First-principles data

With r2SCAN+rVV10, we obtain for the reaction Nb-O + HF → Nb-F + H-O of one molecule with one Nb-O bond in amorphous Nb2O5 (at one 2 Å bond picked as typical, with the attacked Nb bonded to 6 O, and the leaving O to 2 Nb at an angle of 163° to the bond, with the molecule beside it, before it reacts) (remark: a learned potential made the glass; other bonds change too) a d(Nb–O) between the attacked and leaving atoms of 2.03 Å, a Nb–F distance (attacked atom to the molecule's F) of 3.45 Å, a distance between the F of the molecule and the transferred H of 1.04 Å and a distance between the leaving-group oxygen and the transferring hydrogen of 4.15 Å.